Within r²SCAN, the (103) surface of Cu2BeSiSe4 (I-42m) is found to have a surface energy of 0.50 J/m2.
Within r2SCAN+rVV10, the (1-11) surface of LiMoOBr2F3 (P-1) (remark: perhaps lowered by a distortion) is found to have a surface energy of 0.12 J/m2.
Within r²SCAN, the (0001) surface plane of Co5Pt (No. 166) is found to have a surface energy of 1.85 J/m2.
Within r2SCAN+rVV10, the (011) surface plane of KSrBi (No. 62) is found to have a surface energy of 0.50 J/m2.
The (10-13) surface plane of AlHf4N3 (No. 194) was studied in r²SCAN, where its surface energy equals 2.18 J/m2.
Within r2SCAN+rVV10, the (103) surface plane of Sc2Cd2O (No. 129) is found to have a surface energy of 1.20 J/m2.
The (100) surface of Li2Ba4SrGa2P4H2S2 (Imm2) was studied in r²SCAN, where its surface energy equals 1.08 J/m2.
Within r²SCAN, the (210) surface of LiSrO (P4/nmm) is found to have a surface energy of 0.58 J/m2.
The (101) surface of AgZnIn4 (P4/nbm) was studied in r²SCAN, where its surface energy equals 0.53 J/m2.
The (411) surface plane of MgHf9Ga2Sb4 (No. 121) was studied in r2SCAN+rVV10, where its surface energy equals 1.81 J/m2.
Within r2SCAN+rVV10, the (011) surface plane of B6O7N5H11 (No. 2) is found to have a surface energy of 0.21 J/m2.
Within r²SCAN, the (100) surface of Zn3Te2S (P21) is found to have a surface energy of 0.30 J/m2.
Within r2SCAN+rVV10, the (001) surface of Hf2RhIrBi2 (P-4m2) is found to have a surface energy of 1.75 J/m2.
The (102) surface plane of Ba4La4AlTi7O21N3 (No. 1) was studied in r²SCAN, where its surface energy equals 1.12 J/m2.
The (211) surface plane of Lu5Zr3Co16 (No. 215) was studied in r²SCAN, where its surface energy equals 2.12 J/m2.
The (01-18) surface plane of Zn2SeS (No. 160) was studied in r2SCAN+rVV10, where its surface energy equals 0.60 J/m2.
The (001) surface plane of B3O2F5 (No. 14) was studied in r²SCAN, where its surface energy equals 0.02 J/m2.
The (131) surface plane of Ti2ReSi (No. 40) was studied in GGA-PBEsol, where its surface energy equals 2.46 J/m2.
The (331) surface of DyMgPdAg (F-43m) was studied in r²SCAN, where its surface energy equals 1.13 J/m2.
Within r²SCAN, the (102) surface plane of BeSiB2P4 (No. 82) is found to have a surface energy of 1.47 J/m2.
Within r²SCAN, the (001) surface plane of LiBiS2 (No. 62) is found to have a surface energy of 0.25 J/m2.
Within r2SCAN+rVV10, the (210) surface plane of C15 TaV2 is found to have a surface energy of 3.29 J/m2.
Within r2SCAN+rVV10, the (010) surface plane of OF2 (No. 41) is found to have a surface energy of 0.06 J/m2.
The (132) surface plane of Ag3TeSe2 (No. 44) was studied in GGA-PBEsol (remark: perhaps lowered by a distortion), where its surface energy equals 0.28 J/m2.
Within r²SCAN, the (10-12) surface plane of HgGe5Si2SbAs (No. 156) (remark: perhaps lowered by a distortion) is found to have a surface energy of 0.82 J/m2.
Within r²SCAN, the (311) surface plane of Sc2Rh6B (No. 225) is found to have a surface energy of 2.46 J/m2.
Within r2SCAN+rVV10, the (100) surface of KAcS2 (I41/amd) is found to have a surface energy of 0.46 J/m2.
Within r²SCAN, the (10-1) surface of Rb3TaO3(O2) (P21/c) (remark: perhaps lowered by a distortion) is found to have a surface energy of 0.26 J/m2.
The (101) surface plane of LiHgTaS4 (No. 82) was studied in r2SCAN+rVV10, where its surface energy equals 0.36 J/m2.
Within r2SCAN+rVV10, the (11-20) surface plane of Tb4Mn3GeO14 (No. 166) is found to have a surface energy of 2.01 J/m2.
The (031) surface plane of Tc5Si3 (No. 55) was studied in r²SCAN, where its surface energy equals 1.96 J/m2.
Within r2SCAN+rVV10, the (010) surface plane of Ag2SiSeS2 (No. 36) is found to have a surface energy of 0.40 J/m2.